| Compound | System | Functional | Remark | Result |
|---|---|---|---|---|
| 5-layer stack of WS2 in AbA BcB CbC BaB AcA stacking | sites lettered from the bottom, anions in capitals | DFT-LDA | not checked against measurements | change in average atomic-site electrostatic potential from layer 1 to layer 2 (numbered from the bottom up) -66.6 mV; change in average atomic-site electrostatic potential from layer 2 to layer 3 (numbered from the bottom up) -0.9 mV; change in average atomic-site electrostatic potential from layer 3 to layer 4 (numbered from the bottom up) -77.6 mV; change in average atomic-site electrostatic potential from layer 4 to layer 5 (numbered from the bottom up) -90.8 mV |
| antipolar Pbca phase of ZrO2 with Sm substituted on 12.5% of the cation sites and 3.12% of the O sites vacant for charge compensation | stress-free, one quasi-random Zr28Sm4O62 cell | DFT (r2SCAN) | not checked against measurements; a more distorted form of the stress-free polar phase is lower | energy relative to the polar orthorhombic Pca2_1 phase -12.2 meV per formula unit |